Calculations on the reaction Ir(C2H4)2(Cp)* → Ir(cyclo[CCHCHCHCH])(C2H4)2* + H* on Ir(211) precovered with 5.5 H per nm² (1.82 nm² of surface per periodic cell) with rev-vdW-DF2 (remark: the barrier may be far too high, as the path may not begin at the reactant's lowest pose) yield a magnitude of the imaginary frequency at the transition state in the rigid-slab approximation of 640 cm⁻¹, a net Bader charge of the adsorbate at the transition state of -0.25 e and a ZPE difference between transition state and initial state of -0.10 eV.
With rev-vdW-DF2, we obtain for the reaction Cu(dmap)2* → Cu(CH3N(CH3)CH2CH(CH2)O)(dmap)* + H* on Al-terminated θ-CuAl2(001) precovered with 21.9 Cu per nm² (1.83 nm² cell, dmap: 1-dimethylamino-2-propoxide) (remark: the layer has a lower arrangement that the search missed; the surface itself rearranges; the layer is metastable) a magnitude of the imaginary frequency at the transition state in the rigid-slab approximation of 975 cm⁻¹ and a net Bader charge of the adsorbate at the transition state of -0.90 e.